GAM gives Ag3PTe4 [Pmn21] (remark: doubtful: it includes the strain energy of another functional's geometry) a formation energy per atom of 0.06 eV/atom.
hybrid DFT (HSE06) gives the (010) surface of ZrTi3N2 [Amm2] (13.9 Å film) a N(E) within ~0.2 eV of E_F of 0.382 states/eV per atom.
PET-MAD-S 1.6 (machine-learned potential) predicts that a neutral Nb-on-Au antisite in Nb2RhAu2 [Immm] (35-atom cell, from the pure elements) has a formation energy of 0.52 eV.
EV93 gives the neutral Va_O defect (site 3 of 4) in monoclinic VZrSi2O7 [C2] (33-atom host supercell) a total spin moment per cell of 9.002 μB and a largest local magnetic moment (spin contribution) of 2.548 μB.